Compound & Space group & System & Functional & Remark & Result \\
\hline
Th5PSe4 & I4/mmm & face: (1 0 5) & r2SCAN+rVV10 & 100% if the elements aren't told apart & share of the equilibrium shape on its main form of face 66 % \\
Y2SbSe & Pmmn & - & r2SCAN+rVV10 & 100% if the elements aren't told apart & share of the equilibrium shape on its main form of face 66 % \\
CoRh2Pb3 & Pmma & - & r2SCAN & 37% if the elements aren't told apart & share of the equilibrium shape on its main form of face 27 % \\
Li3Rh2In3 & R3m & - & r2SCAN & 58% if the elements aren't told apart & share of the equilibrium shape on its main form of face 37 % \\
HfZr3N2 & Amm2 & - & r2SCAN & 48% if the elements aren't told apart & share of the equilibrium shape on its main form of face 25 % \\
MgHf2N3 & Pnma & - & r2SCAN & 87% if the elements aren't told apart & share of the equilibrium shape on its main form of face 52.9 % \\
Zr5Ti7O24 & Pc & - & r2SCAN+rVV10 & - & share of the equilibrium shape on its main form of face 24 %; sphericity of the equilibrium shape 0.93 \\
Sc3SnTe2 & Immm & - & r2SCAN+rVV10 & 81% if the elements aren't told apart & share of the equilibrium shape on its main form of face 47 % \\
Y5P4S & I4/mmm & - & r2SCAN+rVV10 & 100% if the elements aren't told apart & share of the equilibrium shape on its main form of face 68 % \\
Sc2ZrN3 & P2/m & - & r2SCAN+rVV10 & 100% if the elements aren't told apart & share of the equilibrium shape on its main form of face 33 % \\
TiNb3C4 & Cmmm & - & r2SCAN & 100% if the elements aren't told apart & share of the equilibrium shape on its main form of face 65.6 % \\
Ce4AsS3 & I4/mmm & face: (0 0 1) & PBEsol & 100% if the elements aren't told apart & share of the equilibrium shape on its main form of face 67 % \\
Rh2AgZn3 & Cmmm & - & r2SCAN+rVV10 & 52% if the elements aren't told apart & share of the equilibrium shape on its main form of face 36 % \\
Ti5VC3 & C2/m & - & r2SCAN & 73% if the elements aren't told apart & share of the equilibrium shape on its main form of face 48.9 % \\
ZrRu3O8 & Immm & - & r2SCAN & 60% if the elements aren't told apart & share of the equilibrium shape on its main form of face 39 % \\
Pd3Au4 & Immm & - & r2SCAN+rVV10 & 59% if the elements aren't told apart & share of the equilibrium shape on its main form of face 32 % \\
U6Ni3Cu3Sb8 & C2 & - & r2SCAN & 23% if the elements aren't told apart & share of the equilibrium shape on its main form of face 16 % \\
Fe8Co2Si & R-3m & - & r2SCAN & 47% if the elements aren't told apart & share of the equilibrium shape on its main form of face 23 % \\
Fe3Co & P4/mmm & - & r2SCAN & 38% if the elements aren't told apart & share of the equilibrium shape on its main form of face 25 % \\
Ho5Sb4Se & I4/m & - & r2SCAN+rVV10 & 100% if the elements aren't told apart & share of the equilibrium shape on its main form of face 66 % \\
Sc6Sb5Se & C2/m & - & r2SCAN+rVV10 & 100% if the elements aren't told apart & share of the equilibrium shape on its main form of face 67 % \\
ZnTi5N6 & C2/m & - & r2SCAN+rVV10 & 96% if the elements aren't told apart & share of the equilibrium shape on its main form of face 64 % \\
GdNi4Al & Cmmm & - & r2SCAN & 36% if the elements aren't told apart & share of the equilibrium shape on its main form of face 25 % \\
La5PS4 & I4/mmm & - & r2SCAN+rVV10 & 100% if the elements aren't told apart & share of the equilibrium shape on its main form of face 65 % \\
Fe5Co4 & I4/mmm & - & r2SCAN & 60% if the elements aren't told apart & share of the equilibrium shape on its main form of face 37 % \\
Sr3GdAl8 & R3m & - & r2SCAN+rVV10 & 58% if the elements aren't told apart & share of the equilibrium shape on its main form of face 27 % \\
TiMo4 & I4/m & face: (3 1 2) & r2SCAN & 60% if the elements aren't told apart & share of the equilibrium shape on its main form of face 39 % \\
Sc6GeSe5 & C2/m & - & r2SCAN+rVV10 & 99% if the elements aren't told apart & share of the equilibrium shape on its main form of face 66 % \\
Fe8Al3 & R-3m & - & r2SCAN & 54% if the elements aren't told apart & share of the equilibrium shape on its main form of face 28 % \\